DFT results

| crystal | space group | case | theory | remark | result |
|---|---|---|---|---|---|
| amorphous SiO2 surface with 4.1 OH groups per nm² | - | band of the rock of CH3 bonded to N (mixed with the rock of CH3 bonded to C; the higher in wavenumber of 2 such; 2 modes per cell) at the reacting site after the step O-H* + O-Hf(NEtMe)3* → (O)2Hf(NEtMe)2* + HNEtMe (earlier: Hf(NEtMe)4 binds at O-H and loses NEtMe as HNEtMe), 1.5 nm² supercell | rev-vdW-DF2 | such values missed their lab check in r2SCAN+rVV10; one small patch, and a learned potential made the glass; the product may have lower forms | ω_harm (intensity-weighted mean) 1206 cm⁻¹ |
| diamond cubic silicon | Fd-3m | C_i-Pt_Si, charge +1, Cs symmetry, local vibrational mode: the 2nd highest of 2 | HSE06 at r2SCAN's lattice | - | vibrational wavenumber in the harmonic approximation using a cell with 64 sites and a single k point 696 cm⁻¹ |